{"compound": "Mn2AlGaGe2", "space_group": "Imma", "method": "PET-OMat-S (machine-learned potential)", "G_Hill [GPa]": 54.68, "VRH Young's modulus [GPa]": 141.4, "maximum zone-centre vibrational frequency of the computational cell [cm-1]": 331.5, "excess enthalpy over a mechanical mixture of P4/nmm MnGaGe and P4/nmm MnAlGe [meV per atom]": 1.775, "Poisson's ratio (Hill)": 0.293, "longitudinal wave speed c_L in a polycrystal [km s⁻¹]": 5.361}
{"compound": "SrZn4Ge3", "space_group": "P4/mmm, no. 123", "method": "PET-MAD-S 1.6 (machine-learned potential)", "elastic stiffness constant C44 [GPa]": 45.64, "Poisson's ratio (Hill)": 0.294}
{"compound": "Fe6CrMo2Mn3", "space_group": "Immm, no. 71", "method": "r2SCAN", "remark": "doubtful", "mean atomic volume [Å³/atom]": 12.5}
{"compound": "Ti2TaNbC4", "space_group": "Pmmm", "system": "neutral Nb-on-Ta antisite, 32-atom cell, from the pure elements", "method": "r2SCAN", "formation energy E_f [eV]": 0.25}
{"compound": "Ti3Sn", "space_group": "Pm-3n, no. 223", "system": "Sb at the Sn position, 1 in 8", "method": "HSE06", "mean density of states in a window of roughly ±0.4 eV centred on E_F [states/eV per atom]": 1.053}
{"compound": "orthorhombic perovskite scandium chromite", "system": "neutral missing Cr atom, 40-atom cell", "method": "r2SCAN", "remark": "not the ground state", "net μ_spin per cell [μB]": 18, "maximum site-projected spin moment [μB]": 2.519}
{"compound": "SrRu2O6", "space_group": "P-31m", "system": "F substituting for O, 1 in 18", "method": "LDA", "remark": "doubtful: it includes the strain energy of another functional's geometry", "substitution energy E_sub [eV]": -0.24}
{"compound": "SrRuOsO6", "space_group": "P312, no. 149", "method": "mBEEF", "remark": "doubtful: the run may have ended in a false, metastable or unconverged electronic or spin state", "maximum site-projected spin moment [μB]": 0.000}
{"compound": "KCd4As3", "space_group": "R-3m", "system": "neutral K vacancy, 32-atom cell", "method": "r2SCAN", "mean radial shift ⟨Δr⟩ of the defect's first neighbours (negative if inward) [angstrom]": 0.014, "maximum host-atom displacement [angstrom]": 0.094}
{"compound": "Al6P2As3Sb", "space_group": "Pmm2, no. 25", "method": "GFN1-xTB (tight binding)", "maximum zone-centre vibrational frequency of the computational cell [cm-1]": 430.5}
{"compound": "MgNb2Rh3 (110)", "space_group": "P4/mmm, no. 123", "system": "4.1 Å film", "method": "BEEF-vdW", "work function Φ [eV]": 4.24}
{"compound": "orthorhombic barium disilicide", "system": "Fe at the Si position (site 1 of 3), 1 in 32", "method": "r2SCAN", "substitution energy E_sub [eV]": 2.68}
{"compound": "LaAg3Zn2", "space_group": "P6/mmm, no. 191", "system": "neutral missing Ag atom, 36-atom cell", "method": "HISS", "mean density of states in a window of roughly ±0.4 eV centred on E_F [states/eV per atom]": 0.465}
{"compound": "Sc5Se4", "space_group": "I4/m, no. 87", "system": "P at the Se position, 1 in 12", "method": "r2SCAN+SOC", "mean density of states in a window of roughly ±0.4 eV centred on E_F [states/eV per atom]": 0.795}
{"compound": "Pt4CuAl3", "space_group": "Fmmm, no. 69", "method": "PET-OMAD-S (machine-learned potential)", "G_Hill [GPa]": 72.30, "VRH Young's modulus [GPa]": 192.8, "Poisson's ratio (Hill)": 0.333, "longitudinal wave speed c_L in a polycrystal [km s⁻¹]": 4.579, "polycrystalline transverse sound velocity [km s⁻¹]": 2.289, "Debye temperature derived from elastic moduli [K]": 317.9}
{"compound": "wurtzite InP", "space_group": "P63mc", "system": "Mo substituting for In, 1 in 18", "method": "r2SCAN", "net μ_spin per cell [μB]": 1, "maximum site-projected spin moment [μB]": 0.669}
{"compound": "Mn2Fe2Co3 (100)", "space_group": "Imm2, no. 44", "system": "6.1 Å film", "method": "r2SCAN", "remark": "doubtful: it includes the strain energy of another functional's geometry", "γ_surf [J/m2]": 2.00}
{"compound": "Au2Ag", "space_group": "I4_1/amd, no. 141", "system": "neutral missing Au atom (next to 4 Ag and 8 Au), 24-atom cell", "method": "HSE06", "mean density of states in a window of roughly ±0.4 eV centred on E_F [states/eV per atom]": 0.261}
{"compound": "GaAlNAs", "space_group": "P222_1, no. 17", "method": "HSE06", "calculated energy gap [eV]": 0.00}
{"compound": "Ag2HgGeSe2Te2", "space_group": "C2, no. 5", "system": "Ga at the Hg position, 1 in 4", "method": "HSE06", "remark": "doubtful: it includes the strain energy of another functional's geometry", "substitution energy E_sub [eV]": -0.03}
{"compound": "Sr2Pd2Ga", "system": "film, in (100) orientation,, about 10 Å thick (on the ordered crystal's own axes)", "method": "PBEsol", "work function Φ [eV]": 2.74}
{"compound": "Pd3Te8", "space_group": "R-3", "system": "Sn substituting for Pd, 1 in 9", "method": "OFR2", "remark": "doubtful: it includes the strain energy of another functional's geometry", "substitution energy E_sub [eV]": 1.15}
{"compound": "Ge2SSe", "space_group": "P3m1", "system": "Sb substituting for Se, 1 in 9", "method": "vdW-DF-C09", "remark": "doubtful: it includes the strain energy of another functional's geometry", "substitution energy E_sub [eV]": 1.14}
{"compound": "Mo2SnS6", "space_group": "P3m1, no. 156", "system": "vanadium at the Mo position (site 1 of 2), 1 in 8", "method": "r2SCAN+rVV10", "lattice parameter along the a axis [angstrom]": 3.317, "cell length c [angstrom]": 18.30, "average distance from the dopant site to its 6 nearest neighbors [angstrom]": 2.389, "ΔV_atom/V_atom [%]": -0.634}
{"compound": "Sc2NiGa (110)", "space_group": "P4/mmm, no. 123", "system": "9.1 Å film", "method": "LDA", "mean density of states in a window of roughly ±0.2 eV centred on E_F [states/eV per atom]": 0.829}
{"compound": "ordered Si1.5Sn0.5C", "space_group": "P3m1, no. 156", "method": "r2SCAN", "mean density of states in a window of roughly ±0.4 eV centred on E_F [states/eV per atom]": 0.111}
{"compound": "molybdenum disilicide", "system": "film, in (001) orientation,, about 8 Å thick", "method": "LDA", "work function Φ [eV]": 4.62}
{"compound": "Pt6CuNi3Al6", "space_group": "I4mm, no. 107", "method": "PET-OMat-S (machine-learned potential)", "polycrystalline transverse sound velocity [km s⁻¹]": 2.202, "Debye temperature derived from elastic moduli [K]": 304.3}
{"compound": "LaNiAs2 (100)", "space_group": "P4/nmm, no. 129", "system": "9.9 Å film", "method": "BLYP", "remark": "doubtful: it includes the strain energy of another functional's geometry", "γ_surf [J/m2]": 0.64}
{"compound": "ordered Cd0.2Hg0.8S0.2Se0.8", "space_group": "F222, no. 22", "system": "Ga at the Hg position (next to 4 Se), 1 in 12", "method": "r2SCAN", "lattice parameter along the a axis [angstrom]": 6.113, "length of lattice vector b [angstrom]": 6.125, "cell length c [angstrom]": 30.48, "average distance from the dopant site to its 4 nearest neighbors [angstrom]": 2.446, "ΔV_atom/V_atom [%]": -0.524}
{"compound": "Ga2Sn2Bi (101)", "space_group": "I4/mmm, no. 139", "system": "7.5 Å film", "method": "WC", "remark": "doubtful", "mean density of states in a window of roughly ±0.2 eV centred on E_F [states/eV per atom]": 0.455}
{"compound": "ordered Ta0.1875Nb0.8125", "space_group": "Amm2, no. 38", "system": "neutral Nb-on-Ta antisite (next to 6 Nb and 2 Ta), 32-atom cell, Ta-rich", "method": "vdW-DF3-opt2", "remark": "doubtful: it includes the strain energy of another functional's geometry", "formation energy E_f [eV]": 0.00}